Simulation summary

HSE06 on r2SCAN+rVV10 geometries run on antipolar Pbca phase of Hf₀.₅Zr₀.₅O₂ with 12.5% Ti substitution on the cation sublattice, coherent with the (001) plane of the polar phase at -2% biaxial strain, in its own most stable orientation, one SQS supercell (Hf₁₄Zr₁₄Ti₄O₆₄) (remark: not checked against measurements) finished: energy relative to the polar Pca21 film = -28.9 meV per formula unit
RPBE//rev-vdW-DF2 run on NH₃ adsorbed on Ru(101̄5) precovered with 1.2 dmpd per nm², 1.69 nm² cell, dmpd: 2,4-dimethylpentadienyl (remark: the same calculation in rev-vdW-DF2 missed its lab check on clean surfaces) finished: adsorption energy (negative if bound) = -0.73 eV
r2SCAN ΔSCF on r2SCAN+rVV10 geometries run on surface-hydroxylated (0001) α-Al₂O₃ (areal density of bridging OH = 15.3 nm⁻²), O atom (in Cl3HOW; bonded to H and W; accepting an H bond from O) of the adsorbed product of the step O-WCl4* + H2O → O-WCl3(OH)* + HCl (earlier: WCl5 binds at O-H and loses Cl as HCl), adsorbate coverage of 0.73 per nm² (remark: not checked against measurements; the product may have lower forms) finished: core-level O 1s binding-energy shift (relative to O bonded to 2 H in gaseous H2O) = -4.38 eV, initial-state part of the O 1s shift (relative to O bonded to 2 H in gaseous H2O) = -0.94 eV, final-state (screening) part of the O 1s shift (relative to O bonded to 2 H in gaseous H2O) = -3.44 eV
HSE06-D3(BJ)//r2SCAN+rVV10 with a ωB97M-V cluster correction run on Si(110), with one H on each top Si atom, etch step (*Si)(*SiH)2SiI + I2(g) → (*Si)(*SiH)SiI2 + *SiHI (I2 breaking the Si-Si chain bond), 1.25 nm² cell (remark: r2SCAN+rVV10 missed its lab check on barriers; a lower path may exist) finished: activation barrier (from the adsorbed state) = 2.29 eV, transition-state energy (relative to the separated reactants) = 1.88 eV, reverse barrier = 0.74 eV
HSE06 run on zincblende GaAs in #216, defect pair of a gallium-site vacancy and an arsenic antisite on the gallium site, charge 0, spin 1/2, about C1 symmetry, nucleus: As with 4 Ga at 2.45 to 2.48 Å, 4.05 Å from the atom with the most spin (remark: probably depends on the cell's size; the isotropic part lacks core polarization; in a test radical the isotropic part was over 25% off the all-electron value) finished: principal ⁷⁵As hyperfine value (smallest in size) = 1.06 MHz, principal ⁷⁵As hyperfine value (middle in size) = 2.10 MHz, principal ⁷⁵As hyperfine value (largest in size) = 60.2 MHz
PBEsol on HSE06 geometries run on monoclinic HfO₂ in #14, defect pair of a substitutional silicon impurity at the hafnium site and a substitutional scandium impurity at the hafnium site, charge 0, spin 1/2, about C1 symmetry, nucleus: Hf with 7 O at 2.05 to 2.24 Å, 3.1 Å from the atom with the most spin (remark: a lower, rearranged state exists; the isotropic part lacks core polarization) finished: isotropic ¹⁷⁷Hf hyperfine coupling a = -8.01 MHz, axial ¹⁷⁷Hf hyperfine coupling b (A∥ = a + 2b) = -0.36 MHz
r2SCAN+rVV10 run on a shorted capacitor of polar (Pca21) Hf0.5Zr0.5O2 (001) between O-ended IrO2(100) electrodes, 8 cation planes thick, ordered alloy, rutile IrO2 strained to fit the film, abrupt single-domain model, polarization counted from cubic fluorite, with 1/2 N added for each outermost cation at its top interface, polarized toward the top interface, at the interface that the polarization points toward (remark: not checked against measurements; the film reconstructed here) finished: distance from the film's outermost cations to the electrode's first plane = 1.81 Å, buckling of the electrode's first plane = 0.22 Å, Bader charge of the nearer half of the electrode = -0.83 e/nm², mean Bader charge of the film's outermost N = -0.51 e, mean Bader charge of the film's outermost O = -1.17 e, greatest height of the film's N beyond its outermost cations = 1.44 Å
rev-vdW-DF2 run on (110) face of zinc-blende ZnS covered with one H₂S per outermost zinc atom, with one in three molecules dissociated into SH and H, band of the S-H stretch of weakly hydrogen-bonded SH2 bonded to Zn (the higher in wavenumber of 2 such; one mode per cell) at the reacting site before the step S-H* + HfCl4 → S-HfCl3* + HCl, computational cell 1.2 nm² in area (remark: not checked against measurements) finished: infrared intensity (per cell, field normal to the surface) = 0.3 km/mol
optB88-vdW//rev-vdW-DF2 run on dissociation of adsorbed CO₂ into adsorbed CO and O on Rh(100) (remark: not checked against measurements) finished: reaction energy (each species adsorbed separately) = -0.71 eV
PBE0-D3(BJ)//ωB97X-D3(BJ) run on gaseous MgCp(SiMe3), name: (cyclopentadienyl)(trimethylsilyl)magnesium (remark: not checked against measurements; the ion is at best metastable) finished: adiabatic electron affinity = 0.08 eV, anion vertical detachment energy = 0.59 eV
PBEsol on HSE06 geometries run on a-Al₂O₃-coated a-InGaZn₄O₇, O vacancy (charge +2; 2.2 Å into the amorphous InGaZn4O7 from the interface; nearest its centre are Zn at 2.4 Å, Zn at 2.4 Å and Zn at 2.5 Å) in a stack (remark: atoms' shifts narrowly missed their lab check; one small model of the interface) finished: initial-state O 1s binding-energy shift caused by the defect (one atom 3.0 Å from the defect's centre) = 0.78 eV, initial-state O 1s binding-energy shift caused by the defect (one atom 3.1 Å from the defect's centre) = 0.44 eV, initial-state O 1s binding-energy shift caused by the defect (one atom 3.2 Å from the defect's centre) = 0.64 eV, initial-state O 1s binding-energy shift caused by the defect (one atom 3.3 Å from the defect's centre) = 0.61 eV, initial-state O 1s binding-energy shift caused by the defect (one atom 3.5 Å from the defect's centre, the lower in value of 2 sorts there) = 0.48 eV, initial-state O 1s binding-energy shift caused by the defect (one atom 3.5 Å from the defect's centre, the higher in value of 2 sorts there) = 0.68 eV
PBEsol ΔSCF on HSE06 geometries run on a-Al₂O₃-coated a-InGa₃Zn₂O₈, Al atom (bonded to 4 O at 1.74 to 1.81 Å; 2.2 Å from the defect's centre; 0.2 Å into the amorphous InGa3Zn2O8 from the interface) at an O vacancy (charge +2; 0.2 Å into the amorphous InGa3Zn2O8 from the interface) in a stack (remark: atoms' shifts narrowly missed their lab check; one small model of the interface; includes a wider rearrangement of the stack; the frozen core made Al's shifts 12% off in test molecules; includes this model's interface dipole) finished: core-level Al 2p binding-energy shift (relative to the mean line inside the amorphous Al2O3 without the defect) = 0.22 eV, initial-state part of the Al 2p shift (relative to the mean line inside the amorphous Al2O3 without the defect) = 0.38 eV, final-state (screening) part of the Al 2p shift (relative to the mean line inside the amorphous Al2O3 without the defect) = -0.16 eV
DD-r2SCAN run on monoclinic ZrO2 in P21/c, interstitial N, net spin 0 μB at charge +1 and 1 μB at charge 0, in a metastable form at charge +1 (remark: one charge is never the lowest (negative U)) finished: mass-weighted displacement ΔQ between the charge states (+1/0) = 6.48 amu^½ Å, largest displacement of an atom between the charge states (+1/0) = 0.97 Å
a mean-field microkinetic model on rev-vdW-DF2 (worse than guessing on published processes) run on two-step thermal ALD of Ni on Ni(111), with a NiCl₂ dose followed by a 1,3-cyclohexadiene dose, doses: 10 Pa for 2 s then 100 Pa for 10 s, with 5 s purges, chd: 1,3-cyclohexadiene (remark: this model missed its lab check; growth may be false or begin too cold, as the functionals may put it too far downhill; whether it grows is reversed if a metal atom can join or leave the film with one halogen; self-limited growth; growth may be false, as a reactant would probably just condense) finished: net Ni growth per cycle (200 °C) = 1.2 atoms/nm²
r2SCAN+rVV10 run on α-cristobalite SiO2(101) with 4.9 single silanols per nm², band of the bend of OH bonded to Si (one mode per cell) at the reacting site after the step Hf-O-H* + Zr(NMe2)4 → Hf-O-Zr(NMe2)3* + HNMe2 (earlier: HfCl4 binds at O-H and loses Cl as HCl, then H2O replaces the grafted group's Cl with OH, releasing HCl (three times)), 1.6 nm² cell (remark: such values missed their lab check in r2SCAN+rVV10; the product may have lower forms) finished: harmonic wavenumber = 1338 cm-1, harmonic wavenumber with D in place of H = 959 cm-1
r2SCAN+rVV10 run on hydrogen-terminated germanium (111) with one Ge-H bond per top-layer atom, etch step (*Ge)2GeF2 + HCl(g) → (*Ge)GeClF2 + *GeH (HCl breaking the Ge-Ge back bond; once the site has reacted with 1 HF), simulation box with 1.25 nm² in-plane area finished: zero-point correction to the activation barrier (from the adsorbed state) = -0.10 eV, zero-point correction to the transition-state energy (relative to the separated reactants) = -0.06 eV, zero-point correction to the adsorption energy before reaction = 0.05 eV, zero-point correction to the reaction energy (from the separated reactants to the product) = 0.04 eV
rev-vdW-DF2//r2SCAN+rVV10 run on clean Si(001)-(2×1) modelled with a four-dimer supercell, neutral Pb atom on Si's site, slab model with a 1.18 nm² lateral cell (remark: r2SCAN+rVV10 missed its lab check) finished: segregation energy from the ninth atomic layer to the top atomic layer (negative if favourable) = -1.82 eV, segregation energy from the ninth atomic layer to the second atomic layer (negative if favourable) = -0.62 eV, segregation energy from the ninth atomic layer to the third atomic layer (between the dimer rows) (negative if favourable) = -0.43 eV, segregation energy from the ninth atomic layer to the third atomic layer (under a dimer row) (negative if favourable) = -0.27 eV, segregation energy from the ninth atomic layer to the fourth atomic layer (between the dimer rows) (negative if favourable) = -0.28 eV, segregation energy from the ninth atomic layer to the fourth atomic layer (under a dimer row) (negative if favourable) = 0.06 eV
r²SCAN run on amorphous 3:2:1 indium-gallium-zinc oxide, In atom (bonded to 5 O; to 6 O without the defect; 2.36 Å from the defect) at an O vacancy (charge 0; the missing O was bonded to 3 In and 1 Ga; nearest metals In at 1.9 Å, In at 2.1 Å, In at 2.4 Å, Ga at 2.4 Å and Ga at 3.7 Å) (remark: not checked against measurements; a learned potential made the glass; it may ionize in a larger cell; with the core hole its sign may differ) finished: initial-state In 1s binding-energy shift (relative to its element's mean in the defect-free film) = -0.50 eV, initial-state In 1s binding-energy shift (relative to the same atom without the defect) = 0.18 eV
DD-PBE0 on HSE06 geometries run on HfZrO4 in Pc, C on O's site next to Sr on Hf's site, polar orthorhombic phase, Hf and Zr in alternate (001) planes, charge +1, spin 1/2, on the O site with 2 Hf and 2 Zr at a mean 2.19 Å, about C1 symmetry, nucleus: Zr with 6 O at 2.03 to 2.31 Å and 1 C at 2.28 Å, 2.28 Å from the atom with the most spin (remark: this charge is never the stable one; the isotropic part lacks core polarization) finished: axial ⁹¹Zr hyperfine coupling b (A∥ = a + 2b) = -12.2 MHz
r2SCAN+rVV10//rev-vdW-DF2 run on OCCH2CO adsorbed on Ir(100) (remark: the same calculation in rev-vdW-DF2 missed its lab check) finished: formation energy (against H2O(g), CH4(g) and H2(g)) = 3.38 eV
finite-field PBEsol run on a-InGaZnO₄ surface at a coverage of 6.9 OH/nm², those unreacted O-H bonds that were held in place (5 per cell) around the step O-Si(SiCl3)Cl2* + H2O → O-Si(SiCl3)Cl(OH)* + HCl (earlier: Si2Cl6 binds at O-H and loses Cl as HCl; SiCl3 = trichlorosilyl), computational cell 1.2 nm² in area (remark: not checked against measurements; one small patch, and a learned potential made the glass; another conformer than in r2SCAN+rVV10; each bond is taken as a local mode) finished: summed infrared intensity of their stretches (before the step, field normal to the surface) = 102 km/mol
r2SCAN+rVV10 run on Ag(111) slab, initially bare, with F surface coverage of 27.8 atoms per square nanometre, periodic surface cell, 0.86 nm² in area (remark: a rebuilt layer, which a real surface needn't reach) finished: number of broken back bonds in the cell = 82
PBEsol ΔSCF on HSE06 geometries run on polar-oriented Al₀.₂₅Ga₀.₇₅N with Si₃N₄ overlayers, Si atom (bonded to 4 N at 1.71 to 1.78 Å; 3.4 Å from the defect's centre; 3.2 Å into the amorphous Si3N4 from the interface at the N face (000-1) of Al0.25Ga0.75N) at an N vacancy (charge +3; 4.0 Å into the amorphous Si3N4 from the interface at the N face (000-1) of Al0.25Ga0.75N) in a stack (remark: atoms' shifts narrowly missed their lab check; one small model of the interface; the frozen core made Si's shifts 12% too large in test molecules) finished: core-level Si 2p binding-energy shift (relative to the same atom without the defect) = 1.58 eV, initial-state part of the Si 2p shift (relative to the same atom without the defect) = 1.69 eV, final-state (screening) part of the Si 2p shift (relative to the same atom without the defect) = -0.11 eV
r2SCAN+rVV10 run on amorphous-phase Zr₂Al₂O₇, reaction Zr-O + HBr → Zr-Br + H-O of one molecule with one Zr-O bond, typical site, 2.19 Å Zr–O bond between the attacked Zr (bonded to 7 O) and the leaving O (bonded to 1 Al and 3 Zr, at 101°, 105° and 114° to the bond), product side (remark: a learned potential made the glass; other bonds change too; the attacked bond doesn't fully break) finished: distance from the attacked Zr to the leaving O = 2.22 Å, distance from the attacked Zr to the molecule's Br = 2.70 Å, distance from the molecule's Br to the transferred H = 3.28 Å, distance from the leaving O to the transferred H = 1.02 Å